Calculations on a Ga atom (neighbours O at 1.82, 1.83, 1.83 and 1.89 Å; nearest metal Ga at 3.31 Å; 2.41 Å from the defect) at interstitial H (charge +1; as a hydroxyl; nearest metals Ga at 2.4 Å, Ga at 2.5 Å, Ga at 3.2 Å, Ga at 3.2 Å and In at 3.5 Å) in amorphous multicomponent oxide with In, Ga and Zn cations in a mole ratio of 2:3:1 with HSE06 ΔSCF on r2SCAN geometries (remark: not checked against measurements; a learned potential made the glass; includes a lasting rearrangement of the glass; without the cell's charged background, about 0.2 eV higher per unit of positive charge) yield a XPS chemical shift ΔE_b of the Ga 2p level relative to its mean in the defect-free film of 0.08 eV.
Calculations on a Ga atom (neighbours O at 1.80, 1.88, 1.89 and 1.92 Å; nearest metal Ga at 3.04 Å) in amorphous multicomponent oxide with In, Ga and Zn cations in a mole ratio of 1:2:1 (defect-free, quenched sample 5) with LAK ΔSCF on r2SCAN geometries (remark: not checked against measurements; a learned potential made the glass) yield a XPS chemical shift ΔE_b of the Ga 2p level relative to its mean in the defect-free film of 0.54 eV.
With r2SCAN ΔSCF, we obtain for a Ga atom (with a share of the trapped electrons; neighbours O at 1.94, 1.94, 1.95 and 2.22 Å; nearest metal Ga at 2.42 Å; 1.72 Å from the defect) at an O vacancy (charge 0; the missing O was bonded to 3 Ga; nearest metals Ga at 1.2 Å, Ga at 1.7 Å, Ga at 3.0 Å, Zn at 3.1 Å and Ga at 3.5 Å) in amorphous In-Ga-Zn oxide (In:Ga:Zn = 1:4:1) (remark: not checked against measurements; a learned potential made the glass) a XPS chemical shift ΔE_b of the Ga 2p level relative to its mean in the defect-free film of -0.67 eV.
Calculations on a Ga atom (with a share of the trapped electrons; neighbours O at 1.83, 1.91 and 1.97 Å; nearest metal Zn at 2.34 Å; 4.07 Å from the defect) at interstitial H (charge -1; as a hydroxyl; nearest metals Zn at 2.2 Å, Zn at 2.3 Å, Zn at 2.4 Å, Zn at 2.5 Å and Zn at 2.8 Å) in amorphous Ga-Zn-O with Ga:Zn = 1:1 with HSE06 ΔSCF on r2SCAN geometries (remark: not checked against measurements; a learned potential made the glass; metals trap two of the electrons; includes a lasting rearrangement of the glass; without the cell's charged background, about 0.2 eV higher per unit of positive charge) yield a XPS chemical shift ΔE_b of the Ga 2p level relative to its mean in the defect-free film of -0.56 eV.
With HSE06 ΔSCF on r2SCAN geometries, we obtain for a Ga atom (neighbours O at 1.85, 1.85 and 1.89 Å; H at 1.57 Å; nearest metal Ga at 2.97 Å; 1.57 Å from the defect) at interstitial H (charge -1; as H on metal; nearest metals Ga at 1.6 Å, Ga at 1.8 Å, Ga at 2.8 Å, Ga at 2.8 Å and Ga at 3.0 Å) in amorphous Ga2O3 (a-Ga2O3) (remark: not checked against measurements; a learned potential made the glass; usually not the lowest form at this charge; includes a lasting rearrangement of the glass; without the cell's charged background, about 0.2 eV higher per unit of positive charge) a XPS chemical shift ΔE_b of the Ga 2p level relative to its mean in the defect-free film of -0.13 eV.
Calculations on Ir at the Ga position (IrGa) in zincblende GaAs (charge +2, atom: Ga with 4 As at 2.44 to 2.52 Å, 4.0 Å from the defect) with HSE06 ΔSCF on r2SCAN geometries (remark: such values missed their lab check, which had only other elements; one k-point can split like atoms by about 0.3 eV) yield a Ga 2p core-level shift relative to the perfect crystal of 0.40 eV.
With r2SCAN ΔSCF, we obtain for a Ga atom (neighbours O at 1.85, 1.85 and 1.87 Å; H at 1.54 Å; nearest metal Ga at 3.04 Å; 1.54 Å from the defect) at an O vacancy holding one H (charge -1; as H on metal; the missing O was bonded to 1 In and 2 Ga; nearest metals Ga at 1.6 Å, Ga at 2.0 Å, In at 2.2 Å, Ga at 3.3 Å and Ga at 3.3 Å) in amorphous In-Ga oxide (In:Ga = 1:5) (remark: not checked against measurements; a learned potential made the glass; metals trap two of the electrons, and in HSE06 such forms are almost never as stable as charge +1; without the cell's charged background, about 0.2 eV higher per unit of positive charge) a XPS chemical shift ΔE_b of the Ga 2p level relative to its mean in the defect-free film of -0.64 eV.
With LAK ΔSCF on r2SCAN geometries, we obtain for a Ga atom (neighbours O at 1.87, 1.88, 1.92, 1.96 and 2.13 Å; nearest metal In at 3.08 Å) in amorphous In-Ga-O with In:Ga = 1:2 (defect-free, quenched sample 3) (remark: not checked against measurements; a learned potential made the glass) a XPS chemical shift ΔE_b of the Ga 2p level relative to its mean in the defect-free film of -0.43 eV.
Calculations on a Ga atom (with a share of the trapped electrons; neighbours O at 1.82, 1.85 and 1.88 Å; nearest metal In at 2.69 Å; 4.02 Å from the defect) at interstitial H (charge -1; as a hydroxyl; nearest metals In at 2.6 Å, In at 2.6 Å, In at 2.8 Å, In at 2.9 Å and Zn at 2.9 Å) in amorphous multicomponent oxide with In, Ga and Zn cations in a mole ratio of 10:1:1 with r2SCAN ΔSCF (remark: not checked against measurements; a learned potential made the glass; metals trap two of the electrons, and in HSE06 such forms are almost never as stable as charge +1; includes a lasting rearrangement of the glass; without the cell's charged background, about 0.2 eV higher per unit of positive charge) yield a XPS chemical shift ΔE_b of the Ga 2p level relative to its mean in the defect-free film of -0.36 eV.
Calculations on a Ga atom (with a share of the trapped electrons; neighbours O at 1.88, 1.90 and 1.93 Å; nearest metal Zn at 2.41 Å; 2.97 Å from the defect) at interstitial H (charge -1; as a hydroxyl; nearest metals Ga at 2.3 Å, In at 2.6 Å, In at 2.8 Å, In at 2.8 Å and Ga at 3.0 Å) in amorphous multicomponent oxide with In, Ga and Zn cations in a mole ratio of 3:1:2 with HSE06 ΔSCF on r2SCAN geometries (remark: not checked against measurements; a learned potential made the glass; it may ionize in a larger cell; metals trap two of the electrons, and in HSE06 such forms are almost never as stable as charge +1; without the cell's charged background, about 0.2 eV higher per unit of positive charge) yield a XPS chemical shift ΔE_b of the Ga 2p level relative to its mean in the defect-free film of -0.88 eV.
With HSE06 ΔSCF on r2SCAN geometries, we obtain for a Ga atom (with a share of the trapped electrons; neighbours O at 1.86, 1.93 and 2.14 Å; nearest metal Zn at 2.33 Å; 1.82 Å from the defect) at an O vacancy holding one H (charge -1; as H on metal; the missing O was bonded to 1 In, 1 Ga and 2 Zn; nearest metals Ga at 1.8 Å, Zn at 1.8 Å, In at 2.4 Å, Zn at 2.4 Å and Ga at 2.6 Å) in amorphous multicomponent oxide with In, Ga and Zn cations in a mole ratio of 3:2:1 (remark: not checked against measurements; a learned potential made the glass; it may ionize in a larger cell; metals trap two of the electrons, and in HSE06 such forms are almost never as stable as charge +1; without the cell's charged background, about 0.2 eV higher per unit of positive charge) a XPS chemical shift ΔE_b of the Ga 2p level relative to its mean in the defect-free film of -0.76 eV.
Calculations on a Ga atom (bonded to 4 O at 1.82 to 1.92 Å; 3.4 Å from the defect's centre; 4.1 Å into the amorphous InGaZnO4 from the interface) at an O vacancy (charge +2; 2.4 Å into the amorphous InGaZnO4 from the interface) in a stack of a-HfO2/a-InGaZnO4 stack with r2SCAN ΔSCF on HSE06 geometries (remark: atoms' shifts narrowly missed their lab check; one small model of the interface; includes a wider rearrangement of the stack; atoms move off their sites) yield a ΔBE(Ga 2p) vs. the interior mean of defect-free amorphous InGaZnO4 of 0.52 eV.